According to r2SCAN+rVV10, the band of the rock of CH3 bonded to Si (mixed with the torsion of OH bonded to Si; the 3rd highest in wavenumber of 3 such; 3 modes per cell) at the reacting site after the step O-H* + SiMe3(NMe2) → O-SiMe3* + HNMe2 on β-Si₃N₄(0001) (OH: 6.0 nm⁻², NH: 6.0 nm⁻²) (simulation cell of 1.5 nm²) (remark: the product may have lower forms; less sure, as it couples to atoms that were held) has a weight of the assigned motion in the band of 47 %.
According to r2SCAN+rVV10, the band of the Hf-N stretch of N bonded to two C and Hf (mixed with the torsion of CH3 bonded to C; the 3rd highest in wavenumber of 3 such; 2 modes per cell) at the reacting site after the step O-H* + Hf(NEtMe)4 → O-Hf(NEtMe)3* + HNEtMe on α-cristobalite SiO₂(101) surface with 4.9 single silanol groups per nm² (simulation cell of 1.6 nm²) (remark: the product may have lower forms; less sure, as it couples to atoms that were held) has a weight of the assigned motion in the band of 35 %.
At the r2SCAN+rVV10 level, the band of the rock of SiH2 bonded to two O (mixed with the skeletal bend at SiH2 bonded to two O; one mode per cell) at the reacting site after the step O-H* + O-SiH2(NHtBu)* → (O)2SiH2* + tBuNH2 (earlier: SiH2(NHtBu)2 binds at O-H and loses NHtBu as tBuNH2) on a-InGaZnO₄ terminated by OH at an areal density of 6.9 nm⁻² (simulation cell of 1.2 nm²) (remark: one small patch, and a learned potential made the glass; the product may have lower forms) shows a weight of the assigned motion in the band of 45 %.